H1 N1 Pa2 Se2 (space group Ibam) / r2SCAN / Fermi-level DOS projected onto Pa 6d orbitals (per eV per Pa atom) 0.13 / Fermi-level DOS projected onto Pa 5f orbitals (per eV per Pa atom) 0.70 / Fermi-level DOS projected onto N 2p orbitals (per eV per N atom) 0.007 / Fermi-level DOS projected onto H 1s orbitals (per eV per H atom) 0.007 / Fermi-level DOS projected onto Se 4p orbitals (per eV per Se atom) 0.021
Fe1 Na3 O6 Pd2 (space group P1̄) / r²SCAN+U / electron DOS effective mass 5.5 m₀ / effective density of states in the conduction band at 300 K 3.2e+20 cm⁻³ / separation between the lowest conduction band and the next one of the same spin 0.01 eV / m_h* 4.1 m₀ / hole DOS effective mass 7.6 m₀ / N_v at 300 K 5.3e+20 cm⁻³
Ag2 F7 Ni1 Sc1 (space group Imm2) / r²SCAN+U / hydrostatic pressure coefficient of the energy gap -34.8 meV/GPa / theoretical bandgap volume deformation potential α_V 2.46 eV / theoretical derivative of the smallest direct gap with respect to ln V 2.11 eV / log-log slope of magnetic moment versus volume 0.00 / bulk modulus (K) 70.6 GPa
Mg2 Pd8 Sb1 (space group C2/m) / r2SCAN / modulus of rigidity (G) 40.0 GPa / E-modulus 110 GPa / Poisson's ratio ν 0.37 / ρ_calc 9.85 g/cm^3 / bulk modulus (K) 140 GPa / universal anisotropy index (5G_V/G_R + K_V/K_R − 6) 2.2
Br7 K1 Sn2 Tl2 (space group Imm2) / r²SCAN + spin-orbit coupling / r2SCAN-calculated gap including spin-orbit effects 1.76 eV
manganese hexacyanoosmate(II) (Mn₂Os(CN)₆) (space group P3̄1m) / r²SCAN + spin-orbit coupling / magnetic anisotropy energy density 0.16 MJ/m³ / MAE 0.11 meV per magnetic atom
β-polonium / r²SCAN+rVV10 / σ_abs/V for a small spherical nanoparticle in water at λ = 400–700 nm 1.4 μm²/μm³ / σ_abs/V for a small spherical nanoparticle in water at λ = 700–1350 nm 0.21 μm²/μm³
Al1 Hf2 Pt9 (space group P4/mmm) / r2SCAN / reflectivity (450 nm) 60 % / reflectivity (550 nm) 57 % / reflectivity (633 nm) 57 % / reflectivity (650 nm) 58 %
C₅H₄O₃N₂ (space group Cmc2₁) / r²SCAN+rVV10 / electron DOS effective mass 3.8 m₀ / effective density of states in the conduction band at 300 K 1.9e+20 cm⁻³ / energy offset of the second conduction band from the first 0.00 eV / m_h* 12 m₀ / hole DOS effective mass 19 m₀ / N_v at 300 K 2e+21 cm⁻³
Na2PmAcSe4 (space group P2/m) / r²SCAN+rVV10 / closest Pm–Se contact distance 2.96 angstrom / closest Na–Se contact distance 3.02 angstrom / closest Ac–Se contact distance 3.07 angstrom
Cr1 Mn3 O6 (space group R3̄) / r²SCAN+U / in-plane electron effective mass m*_ab 3.0 m₀ / electron effective mass m_e* along the c direction 2.5 m₀
Ag6 Ca1 Y2 (space group P6/mmm) / r2SCAN / mean Bader charge on calcium atoms 1.39 e / mean Bader charge on yttrium atoms 1.67 e / mean Bader charge on silver atoms -0.79 e
α-lithium amide / r2SCAN / principal EFG component V_zz at the N site -7.25 ×10²¹ V/m² / EFG asymmetry parameter η at the N site 0.86 / absolute value of the nuclear quadrupole coupling constant of nitrogen 3.58 MHz / frequency of the uppermost N NQR line 3.46 MHz
Au2 Bi3 Sr2 (space group C2/m) / r²SCAN+rVV10 (remark: metallic, and in good metals electrons carry most of the heat) / bulk-to-shear modulus ratio 2.49 / longitudinal sound velocity 2.92 km s⁻¹ / transverse sound velocity 1.49 km s⁻¹ / Debye-averaged speed of sound 1.67 km s⁻¹ / Debye temp. 163 K / minimum lattice thermal conductivity κ_min 0.35 W m-1 K-1
Cr1 O6 Pa1 Zr1 (space group P3̄1c) / r²SCAN+U / unsigned on-site spin magnetic moment (Cr, w/ SOC) 2.55 Bohr magnetons / total spin mag. moment incl. SO coupling 3.00 μB per formula unit
Au1 Se1 Te2 (space group C2/m) / r²SCAN+rVV10 / occupation n_5d per Au atom 9.5 / Au 5d-band center vs. E_F (occupied states) -5.00 eV / occupation n_5s per Te atom 1.9 / Te 5s-band center vs. E_F (occupied states) -11.51 eV / occupation n_5p per Te atom 4.0 / Te 5p-band center vs. E_F (occupied states) -3.52 eV